Computed values

When the gas-phase reaction MoOCl4 + Si(O)(OSiH3)2 → MoO(OSiCl(OSiH3)2)Cl3 (second reactant: a molecular model of a silanone, which is an Si=O; surface modeled: silica) is calculated with PBE0-D3(BJ)//ωB97X-D3(BJ) (remark: not checked against measurements; the new group bends back onto the metal, which a surface may not allow), the ΔH_rxn at 298 K is -307.7 kJ mol⁻¹.
When the gas-phase reaction GeH3(NiPr2) → GeH3(NHiPr) + propene is calculated with CCSD(T)//PBE0-D3(BJ) (remark: not checked against measurements), the enthalpy of reaction at 298 K is 60.4 kJ mol⁻¹.
We ran CCSD(T)//PBE0-D3(BJ) on the gas-phase reaction SiI3OC(CH3)(CHC(CH3)(O)) → CH3C(O)CHCCH2 + SiI3OH (remark: not checked against measurements) and found that its enthalpy of reaction at 298 K is 126.9 kJ mol⁻¹.
We ran CCSD(T)//PBE0-D3(BJ) on the gas-phase reaction AlFI2 → AlF + I2 (remark: not checked against measurements) and found that its enthalpy of reaction at 298 K is 331.2 kJ mol⁻¹.
We ran r2SCAN-D4//PBE0-D3(BJ) on the gas-phase reaction Sn(NHMe)4 → SnH(NHMe)3 + HN=CH2 (remark: not checked against measurements) and found that its enthalpy of reaction at 298 K is 115.1 kJ mol⁻¹.
When the gas-phase reaction cyclo[CH2CH2CH2CH2CH2CH2CHCH] → cyclo[CH2CH2CH2CH2CHCHCHCH] + H2 is calculated with PBE0-D3(BJ) (remark: not checked against measurements), the enthalpy of reaction at 298 K is 101.8 kJ mol⁻¹ and the entropy change on reaction at a temperature of 298 K and a pressure of 1 bar is 115 J/(mol K).
When the gas-phase ligand exchange MoCl5 + SiH2Cl2 → MoHCl4 + SiHCl3 is calculated with PBE0-D3(BJ)//ωB97X-D3(BJ) (remark: not checked against measurements), the ΔH_rxn at 298 K is -36.6 kJ mol⁻¹.
When the gas-phase reaction Zr(NEt2)(OMe)3 → ZrH(OMe)3 + EtN=CHMe is calculated with r2SCAN-D4//PBE0-D3(BJ) (remark: not checked against measurements), the enthalpy of reaction at 298 K is 172.1 kJ mol⁻¹.
We ran ωB97M-V//PBE0-D3(BJ) on the gas-phase reaction SnMe3(NHiPr) → SnHMe3 + HN=CMe2 (remark: not checked against measurements) and found that its enthalpy of reaction at 298 K is 77.2 kJ mol⁻¹, its free energy change ΔG for the reaction at 298 K, 1 bar is 28 kJ mol⁻¹, its free energy change ΔG for the reaction at 500 K, 1 bar is -8 kJ mol⁻¹ and its free energy change ΔG for the reaction at 700 K, 1 bar is -44 kJ mol⁻¹.
We ran r2SCAN-D4//ωB97X-D3(BJ) on the gas-phase reaction CoCp2 + Si(OH)(NH2)3 → Co(OSi(NH2)3)Cp + CpH (second reactant: a molecular model of a silanol on nitride; surface modeled: silicon nitride) (remark: not checked against measurements; the new group bends back onto the metal, which a surface may not allow; a ground state's spin is unsure) and found that its ΔH_rxn at 298 K is 90.7 kJ mol⁻¹.
When the gas-phase reaction SiH3Me + H2O → SiH2Me(OH) + H2 is calculated with ωB97M(2)//PBE0-D3(BJ), the enthalpy of reaction at 298 K is -78.8 kJ mol⁻¹.
We ran PBE0-D3(BJ) on the gas-phase reaction BCl2(NEtMe) → BHCl2 + MeN=CHMe (remark: not checked against measurements) and found that its enthalpy of reaction at 298 K is 219.2 kJ mol⁻¹ and its reaction entropy at a temperature of 298 K and a pressure of 1 bar is 171 J/(mol K).
When the gas-phase ligand exchange GaF3 + Si2H6 → GaHF2 + SiH3SiH2F is calculated with PW6B95-D3(BJ)//ωB97X-D3(BJ) (remark: not checked against measurements), the ΔH_rxn at 298 K is -64.6 kJ mol⁻¹.
When the gas-phase ligand exchange Pt(MeCp)(CH3)3 + AlH(CH3)2 → PtH(MeCp)(CH3)2 + Al(CH3)3 is calculated with PBE0-D3(BJ)//ωB97X-D3(BJ) (remark: not checked against measurements), the ΔH_rxn at 298 K is -58.9 kJ mol⁻¹.
When the protolytic elimination of HCl from RhCl(CO)₂ + CH₃OH to form Rh(CH₃O)(CO)₂ in the gas phase is calculated with CCSD(T)//ωB97X-D3(BJ) (remark: the same calculation in ωB97M-V missed its lab check on transition metals' reaction enthalpies), the ΔH_rxn at 298 K is 74.6 kJ mol⁻¹.
When the gas-phase reaction SiMe3(NEt2) + NH3 → SiMe3(NH2) + HNEt2 is calculated with ωB97M-V//PBE0-D3(BJ) (remark: not checked against measurements), the enthalpy of reaction at 298 K is -2.3 kJ mol⁻¹, the free energy change ΔG for the reaction at 298 K, 1 bar is -12 kJ mol⁻¹, the free energy change ΔG for the reaction at 500 K, 1 bar is -20 kJ mol⁻¹ and the free energy change ΔG for the reaction at 700 K, 1 bar is -29 kJ mol⁻¹.